Calculated properties

RPBE gives diffusion of the Si vacancy along the coincidence interface of B20 CoSi(001) with N-terminated TiN(111) (near-coincidence 6:15 cell, rotated through 0°, TiN layer under 1.5% and -2.4% in-plane strain) (remark: the same calculation in r2SCAN missed its lab check; an idealized interface; not relaxed in its magnetic state; the interface was relaxed in a higher electronic state) a migration energy barrier in the [100] direction of 1.08 eV, a migration energy barrier in the [010] direction of 1.53 eV, a lowest-direction migration energy relative to bulk of 0.16 eV and a migration barrier in the easiest direction minus the bulk's, plus the segregation energy of -0.79 eV. PBEsol gives the band of the Al-N stretch of NH2 bonded to Al (one mode per cell) on AlN(10-10), with one NH2 on each top Al and one H on each top N (0.9 nm² cell) an average interatomic distance in the bonds that stretch of 1.843 Å. HSE06-D3(BJ)//r²SCAN+rVV10 predicts that the reaction O-Ta(NtBu)(NEt2)2* + H2O → O-Ta(NtBu)(NEt2)(OH)* + HNEt2 (co-reactant's ligand exchange; following O-H* + Ta(NtBu)(NEt2)3 → O-Ta(NtBu)(NEt2)2* + HNEt2; the grafted Ta is bonded to two O of the surface) on hydroxylated HfO2 (monoclinic) (-111), 2.3 terminal + 2.3 bridging OH/nm^2 (A = 1.31 nm² per surface cell) (remark: r2SCAN+rVV10 missed its lab check on barriers; a higher saddle may lie on the way; the barrier may be largely the molecule's release from another site) has an activation energy with respect to the adsorbed reactant of 1.15 eV, a saddle-point energy relative to the separated reactants of -0.01 eV and a reverse barrier from an intermediate of 1.08 eV. harmonic transition-state theory on RPBE//rev-vdW-DF2 predicts that the decomposition of SiH3CH3* to SiH2CH3* + H* over silicon-terminated tetragonal MoSi2(112) with preadsorbed fluorine (16.9 atoms/nm²) (in-plane cell area 1.24 nm²) (remark: the surface itself rearranges; the layer rearranges into a higher form than its reference, and a lower one may exist; an adsorbed state may be short-lived; the layer has a lower arrangement that the search missed; may include a further rebuilding of the surface; only an estimate, as no saddle converged) has a log10 of the backward rate constant in site⁻¹ s⁻¹ at 300 °C and unit coverages of 6.0. PBEsol + Landauer transport gives the Pd3Si-terminated Fe2P-type Pd2Si(0001) / 7.4 F atoms per nm² / Pd3Si2-terminated Fe2P-type Pd2Si(0001) junction (order bottom → top, close-packed rows parallel, leads in twin relation) (remark: the same calculation in r2SCAN missed its lab check on sharp joins of pure metals; an idealized interface; may not be converged; a lower structure may exist) a specific resistance (resistance × area) of 2.96 fΩ m², an average electron reflection coefficient of 58.3 % and a Landauer G/A of 0.1972 ×10¹⁵ S/m². rev-vdW-DF2//r²SCAN+rVV10 gives the reaction Al* + 3 F* + HI(g) → Al vacancy + AlF2I(g) + HF(g) at a top Al atom (originally bonded to 6 F) on (01-12) surface of α-AlF3 at its hexacoordinate site (surface area of 1.92 nm² per cell) (remark: r2SCAN+rVV10 missed its lab check on which materials etch) a ΔE_rxn per atom removed (overall reaction) of 5.16 eV. HSE06 gives O-site C with added F close to the a-HfO2/a-InGaZnO4 interface (in the amorphous InGaZnO4, 3.1 Å away from interface 1) (remark: one site in one model) a net spin magnetic moment in charge state +3 of 0.00 μ_B. rev-vdW-DF2//r²SCAN+rVV10 gives the reaction Cl* + H* → HCl(g) (recombinative desorption) at the two atoms of one dimer (Ge-Cl and Sn-H) on otherwise chlorine-terminated Ge(001) 2x1 surface (A = 2.56 nm² per surface cell) (remark: not checked against measurements) a ΔE_rxn (separated products) of 1.09 eV, a pre-desorption reaction energy (to adsorbed products) of 0.43 eV and an energy of desorption of the gaseous product of 0.66 eV. ωB97M-V/SMD//B3LYP-D4 gives the Ta–O bond-breaking step in the wet etching of Ta2O5 (modeled by the TaO(OH)2-OTaO(OH)2 cluster) by aqueous HO2⁻ with retention of the etchant's O–O bond (plus 3 explicit H2O, etchant conc. 1 M, route beginning with attachment of the incoming group to the metal) (remark: this method missed its lab check; no saddle was found, so a constrained structure stands in for it; includes the metal's uptake of water; the metal may hold too few waters; forms with a further bridge, which can be much lower, were left out) a ΔE_elec(separated reactants → TS5, Ta–O bond breaking) of -176.0 kJ/mol. HSE06 predicts that C on N's site with added H near the interface of pseudomorphic Al0.25Ga0.75N on GaN(0001) (3.6 Å into the Al0.25Ga0.75N from interface 1, the Ga face, (0001), of GaN against Al0.25Ga0.75N) (remark: one site in one model; not checked against measurements) has a defect passivation energy with a reservoir of H2 molecules and a mid-gap Fermi level in GaN (negative for an exothermic reaction) of -0.46 eV. r²SCAN+rVV10//rev-vdW-DF2 gives the reaction CH2CH(CH2)NH2* → CH2CH(CH2)NH* + H* on Al-terminated NiAl(100) (remark: the same calculation in rev-vdW-DF2 missed its lab check) an E_TS − E_IS, with the adsorbed reactant as initial state of 1.42 eV. r2SCAN gives the Cu atom at the coherent Rh/Ru interface with Rh(111) ∥ Ru(0001) (on the Rh site 3.3 Å from the interface, 1 solute atom per 0.75 nm², 1:1 surface cell match, 0° rotation, Ru strained by -0.6% and -0.6%) (remark: not checked against measurements; an idealized interface, with no sites tried inside the Ru) an impurity segregation energy with respect to the substitutional position in bulk Rh (negative = attractive) of -0.06 eV. HSE06 on r²SCAN geometries gives a Ga atom (bonded to 4 O; 2.96 Å from the defect) at an O vacancy (charge +2; the missing O was bonded to 1 Ga and 3 Zn; nearest metals Zn at 2.0 Å, Zn at 2.5 Å, Zn at 2.8 Å, Zn at 2.8 Å and Ga at 3.0 Å) in non-crystalline In–Ga–Zn oxide with [In]:[Ga]:[Zn] = 1:3:6 (remark: such values missed their lab check; a learned potential made the glass; includes a lasting rearrangement of the glass) a C_Q(⁷¹Ga) of -14.1 MHz. HSE06 on r²SCAN geometries gives an O atom (bonded to 3 In and 1 Ga at 1.84 to 2.57 Å) in amorphous In-Ga-O with In:Ga = 2:1 (sample 4, generated by quenching, no defect introduced) (remark: such values missed their lab check; a learned potential made the glass) a NQCC C_Q for ¹⁷O of 3.15 MHz. r²SCAN+rVV10 predicts that free-standing TiO2 in the rutile structure (P42/mnm, (110) slab, thickness = 6 cation layers) (2×1 cell, bare, doped with 1 N for O and 1 F for O per 38 Å² cell, dopants in the outermost cation layer) (remark: not checked against measurements) has a dopant-induced mean bond-vector change of cation layer 1 (layers counted from the face near the dopants) of 0.12 Å, a dopant-induced mean bond-vector change of cation layer 2 (layers counted from the face near the dopants) of 0.10 Å, a dopant-induced mean bond-vector change of cation layer 3 (layers counted from the face near the dopants) of 0.06 Å, a dopant-induced mean bond-vector change of cation layer 4 (layers counted from the face near the dopants) of 0.03 Å, a dopant-induced mean bond-vector change of cation layer 5 (layers counted from the face near the dopants) of 0.01 Å and a dopant-induced mean bond-vector change of cation layer 6 (layers counted from the face near the dopants) of 0.01 Å. PBEsol ΔSCF on r²SCAN+rVV10 geometries predicts that a surface Zn atom (bonded to 3 O, and to Cl of the adsorbate; 0.2 Å below the adsorbate-free surface's top heavy atom; one of 2 alike) beside reacted BCl3 (split into BCl2 (on O and Zn) and Cl (on Zn)) on bare w-ZnO(10-10) (at a coverage of 0.75/nm²) (remark: its lab check passed, but had no case like this; its calibration, in a metal, may not carry over; other products may be lower) has a BE(Zn 2p3/2) relative to E_vac of the surface prior to adsorption (single-line experimental calibration) of 1026.67 eV. PBEsol ΔSCF on r²SCAN+rVV10 geometries gives a Hf atom (bonded to 4 N, and to O of the surface) of intact adsorbed Hf(NEtMe)4 on Ru(0001), with a quarter layer of O in hcp hollows (2×2) (coverage 0.57 per nm²) (remark: not checked against measurements; less sure for a transition metal in a compound) a core-level Hf 4f7/2 binding-energy shift (relative to Hf bonded to 4 N in gaseous Hf(NEtMe)4, after adding the adsorbate-free surface's work function) of 0.80 eV. HSE06 predicts that Be on B's site next to Be on B's site in h-BN [P63/mmc] (at the measured lattice, charge 0, spin 1, about C1 symmetry, nucleus: N with 1 B at 1.42 Å and 2 Be at 1.59 to 1.60 Å, with the most spin) has a local p-channel spin population (PAW-sphere projection) of 0.486 electrons. PBEsol ΔSCF on r²SCAN+rVV10 geometries gives a C atom (bonded to 3 H and C) of intact adsorbed acetic acid on bare (010) β-Ga2O3 (at a coverage of 0.73/nm²) (remark: its lab check passed, but had no case like this; the surface is metastable, as it has a lower form; at best metastable, as a reacted form is lower; a bond of the surface opens) a BE(C 1s) relative to E_vac of the surface prior to adsorption (single-line experimental calibration) of 290.22 eV. HSE06 predicts that V_Ga near the interface of SiO2 on polar Al0.25Ga0.75N surfaces (1.2 Å into Al0.25Ga0.75N from interface 2, N-face Al0.25Ga0.75N (000-1) / SiO2, 4-fold N coordination) (remark: one site in one model; the defect moves or rebonds away from this site; includes a wider rearrangement of the stack; not converged with the cell's size; this method missed its lab check; includes rebonding) has a ΔQ (+1/-2) of 23.6 amu^½ Å. BEEF-vdW on rev-vdW-DF2 geometries gives an ordered monolayer of the amine C18H39N (R-NH2 → RNH2*, R = octadecyl) on adsorbate-free Ir(111) surface (coverage 4.49 molecules nm⁻², 2 per surface cell) (remark: this kind of calculation missed its lab check; such changes were mostly too negative) a coating-induced work function change of -3.38 eV. PBEsol ΔSCF on r²SCAN+rVV10 geometries gives an N atom (in C2H6N; bonded to 2 C, and to 2 Pd of the surface) of the adsorbed product of the step Ti(NMe2)4 → Ti(NMe2)3* + NMe2* on bare Pd(111) slab (at a coverage of 0.95/nm²) (remark: not checked against measurements; the product may have lower forms) a N 1s binding energy shift with respect to N bound to 2 C and one Ti in gas-phase TDMAT (work function of the adsorbate-free surface added) of 0.52 eV. DD-PBE0 predicts that N on O's site in amorphous Ga-Zn oxide (Ga:Zn = 1:1) (at an O site originally bonded to Ga at 1.85 Å, Ga at 1.86 Å, Ga at 1.87 Å) (remark: a learned potential made the glass; not checked against measurements, and a related check on crystals missed; one site in one model) has an energy of the oxygen vacancy filling reaction with half a molecule of N2 (defect charge 0 unfilled and -1 filled, Fermi level at the conduction band minimum, negative if favoured) of -0.76 eV and an energy of the oxygen vacancy filling reaction with half a molecule of N2 (defect charge +2 unfilled and -1 filled, Fermi level at the conduction band minimum, negative if favoured) of -3.66 eV. r²SCAN+rVV10 gives one H2 molecule in amorphous phase of GeO2 (remark: not checked against measurements; a learned potential made the glass; in some cells one of the path's saddles is unconfirmed, so the barrier may be too low, or the top is approximate, as no saddle converged) a gas permeation barrier, taken as the maximum insertion energy along the easiest path through the glass with respect to the free gas (median of 5 supercells) of 0.21 eV, a permeation activation energy E_P including zero-point energy (highest point of the easiest path across the glass, gas-phase reference, 5-cell median) of 0.33 eV, a migration barrier from the lowest-energy site to the highest saddle point on the most favorable path through the glass, median across 5 simulation cells of 0.36 eV and a diffusion activation barrier E_D with zero-point vibrational energy (deepest well to the highest point on the easiest path through the amorphous matrix, median for 5 cells) of 0.41 eV.